DFT results

* InAl$_{2}$PAs$_{2}$ [Imm2, #44]: DFT-PBE lowest Γ-point phonon frequency excluding acoustic modes (imaginary reported as negative) 75.92 1/cm, direction-averaged optical dielectric constant 10.18, isotropically averaged refractive index n(λ → ∞) 3.191